{"compound": "Ni3PdTi2ZrP4", "space_group": "No. 6", "system": "+3% (001) biaxial strain", "method": "r2SCAN", "volume [Å³/atom]": 14.7}
{"compound": "HfRu6Ge4", "space_group": "No. 187", "method": "PBEsol", "volume [Å³/atom]": 14.8}
{"compound": "NiPd5Ge4", "space_group": "No. 6", "method": "PBEsol", "volume [Å³/atom]": 15.2}
{"compound": "Sn2PtSe6", "space_group": "C2/m", "system": "-1% biaxial strain in the (001) plane", "method": "r2SCAN+rVV10", "volume [Å³/atom]": 24.5}
{"compound": "GaZn3Sr", "space_group": "No. 107", "method": "WC", "volume [Å³/atom]": 18.9}
{"compound": "Tl2ScYTe4", "space_group": "No. 10", "method": "HSE06", "volume [Å³/atom]": 33.4}
{"compound": "Li2Au2La", "space_group": "No. 139", "system": "-0.8% (001) biaxial strain", "method": "PBEsol", "volume [Å³/atom]": 20.4}
{"compound": "ScAg5As", "space_group": "P4/mmm", "method": "LDA", "volume [Å³/atom]": 18.0}
{"compound": "Cr2MoZn12", "space_group": "I4/m", "method": "PET-OMat-S (machine-learned potential)", "volume [Å³/atom]": 14.9}
{"compound": "In5Te6", "space_group": "No. 12", "method": "MACE-MPA-0 (machine-learned potential)", "volume [Å³/atom]": 31.8}
{"compound": "PbSn4S5", "space_group": "R-3m", "method": "TM", "volume [Å³/atom]": 24.3}
{"compound": "Rh3Pt3Ti2", "space_group": "No. 166", "method": "r2SCAN", "volume [Å³/atom]": 14.5}
{"compound": "Cd3GeS3Te", "space_group": "No. 38", "method": "r2SCAN", "volume [Å³/atom]": 26.4}
{"compound": "Ir7Pt", "space_group": "Fmm2", "method": "r2SCAN", "volume [Å³/atom]": 14.5}
{"compound": "Ga4Y", "space_group": "No. 11", "method": "HSE06", "volume [Å³/atom]": 19.8}
{"compound": "Sn8Si7C", "space_group": "No. 160", "system": "at 1 GPa", "method": "MACE-MPA-0 (machine-learned potential)", "volume [Å³/atom]": 25.6}